First-principles data

Sn₂HfO₆ (space group Pbcn) by r²SCAN -> D_calc 7.86 g/cm³, E_hull (compound itself excluded from the hull) 24 meV atom⁻¹, cohesive energy Ec 5.81 eV per atom
Ba7SnTa16O48 (space group P-31m) by r²SCANh -> D_calc 7.10 g/cm³, E_hull (compound itself excluded from the hull) 30 meV atom⁻¹
Pd₂HoSi (space group Pnma) by r²SCAN -> D_calc 9.75 g/cm³, E_hull (compound itself excluded from the hull) -6 meV atom⁻¹, DOS(EF) 0.33 per eV per atom
Zr₃MnS₈ (space group R3̄m) by r²SCAN+rVV10 -> D_calc 3.64 g/cm³, E_hull (compound itself excluded from the hull) 83 meV atom⁻¹, cohesive energy Ec 5.31 eV per atom
Ba2RhCu (space group P63/mmc) by r²SCAN+rVV10 -> D_calc 5.31 g/cm³, E_hull (compound itself excluded from the hull) -28 meV atom⁻¹, cohesive energy Ec 3.76 eV per atom, DOS(EF) 0.31 per eV per atom
Al₂PbS₄ (space group Cccm) by r²SCAN -> D_calc 3.95 g/cm³, E_hull (compound itself excluded from the hull) 12 meV atom⁻¹, cohesive energy Ec 4.24 eV per atom [experimental value: Al2PbS4 (tetragonal): density 4.08 g/cm³ (X-ray density)]
CoMo₃Zr₂ (space group P6₃/mmc) by r²SCAN -> D_calc 8.51 g/cm³, E_hull (compound itself excluded from the hull) 78 meV atom⁻¹, cohesive energy Ec 5.58 eV per atom, DOS(EF) 0.81 per eV per atom
BiAuBa₂ (space group Fm3̄m) by r²SCAN+rVV10 -> D_calc 7.97 g/cm³, E_hull (compound itself excluded from the hull) 24 meV atom⁻¹, cohesive energy Ec 3.73 eV per atom
half-Heusler FeNbSb by r²SCAN -> D_calc 8.64 g/cm³, E_hull (compound itself excluded from the hull) -17 meV atom⁻¹, cohesive energy Ec 4.79 eV per atom
TaHf₅C₄ (space group C2/m) by LDA -> D_calc 13.48 g/cm³, E_hull (compound itself excluded from the hull) 79 meV atom⁻¹, DOS(EF) 0.58 per eV per atom
calcium ferrite-type Al₂CaO₄ by r²SCAN -> D_calc 3.99 g/cm³, E_hull (compound itself excluded from the hull) 32 meV atom⁻¹, cohesive energy Ec 6.24 eV per atom [experimental value: Al2CaO4 (P21/c): density 2.98 g/cm³]
TaNb2Pd (space group Cmmm) by r²SCAN -> D_calc 11.48 g/cm³, E_hull (compound itself excluded from the hull) 27 meV atom⁻¹, cohesive energy Ec 6.41 eV per atom, DOS(EF) 0.81 per eV per atom